First-principles data

Hf-site Mo in monoclinic HfO<sub>2</sub> (net spin 1 μB at charge -3 and 0 μB at charge -4, in a metastable form at charge -3) was studied in DD-r2SCAN + one-dimensional multiphonon theory with HSE06 coupling (remark: one charge is never the lowest (negative U); the repulsion is overstated; such values missed their lab check badly, and real capture can be far faster), where its direct multiphonon electron capture cross-section at 300 K, charge state -3 equals 1.1e-21 cm².